First-principles data

At the r2SCAN+rVV10 level, orthorhombic CrMnAsF (space group Pmmn) shows a largest atomic moment of 4.08 μB, a magnetisation of 0.00 T, a size of the spin polarisation at Fermi level of 0.00 % and a lead of parallel spins over the best other order of -104 meV per magnetic atom.
At the r2SCAN+U level, orthorhombic BaLa2MnO6 (barium lanthanum manganese oxide) (space group Cmcm) shows a largest atomic moment of 2.60 μB, a magnetisation of 0.00 T and a lead of parallel spins over the best other order of -43.6 meV per magnetic atom.
According to r2SCAN+U, Ni2FeF7 (space group P21) has a largest atomic moment of 3.97 μB, a magnetisation of 0.00 T and a lead of parallel spins over the best other order of -40 meV per magnetic atom.
At the r2SCAN level, ZrVGe2 (space group Immm) shows a largest atomic moment of 1.22 μB, a magnetisation of 0.00 T, a size of the spin polarisation at Fermi level of 1 % and a lead of parallel spins over the best other order of -32 meV per magnetic atom.
According to r2SCAN, hexagonal CsMn2SbBr2 (space group P63/mmc) has a largest atomic moment of 4.21 μB, a magnetisation of 0.00 T and a lead of parallel spins over the best other order of -174 meV per magnetic atom.
At the r2SCAN level, trigonal intermetallic SrNb (space group P-3m1) shows a largest atomic moment of 0.31 μB, a magnetisation of 0.00 T, a size of the spin polarisation at Fermi level of 4 % and a lead of parallel spins over the best other order of 38 meV per magnetic atom.
According to r2SCAN+U, beta-chromium(II) diphosphate has a largest atomic moment of 3.12 μB, a magnetisation of 0.00 T and a lead of parallel spins over the best other order of -7 meV per magnetic atom.
According to r2SCAN+U, orthorhombic Ce2Cl4F (space group Ama2) has a largest atomic moment of 1.12 μB and a magnetisation of 0.00 T.